| formula | system | method | remark | ¹⁷⁷Hf Fermi contact hyperfine interaction [MHz] | axial hyperfine constant b of hafnium-177 with A∥ = a + 2b [MHz] |
|---|---|---|---|---|---|
| m-hafnia | oxygen vacancy adjacent to hafnium-site yttrium, charge 0, spin 1/2, on the O site with 3 Hf at a mean 2.08 Å, about C1 symmetry, nucleus: Hf with 6 O at 2.04 to 2.23 Å, 3.45 Å from the atom with the most spin | DD-PBE0 on HSE06 geometries | hardly checked against measurements for such a metal; the orbital term is left out, and may be large; the isotropic part lacks core polarization | 81.1 | 10.3 |